Computed values

M-phase (P21/c) ZrO2 (001) film with 6 layers of metal ions and vacuum on both sides, (2×1) surface supercell, unpassivated, 1 La_Zr + 1 F_O per 54 Å², dopants in the subsurface (second) cation layer by one-shot HSE06 on r2SCAN+rVV10 orbitals and geometries (remark: not checked against measurements) -> La solution energy with hexagonal La2O3 and HF as sources and monoclinic ZrO2 and H2O as sinks -1.051 eV per La
unsupported (110) slab of rutile GeO2 (space group P42/mnm) containing 6 cation layers, 2×1 supercell, non-passivated, 2 La_Ge and 1 V_O in each 36 Å² cell, dopants placed in the interior (middle) layers by LDA on r2SCAN+rVV10 geometries (remark: not checked against measurements) -> solution energy (taking up hexagonal La2O3 and giving off rutile GeO2) 0.955 eV per La, absolute change in vacuum-level offset upon doping 1.64 eV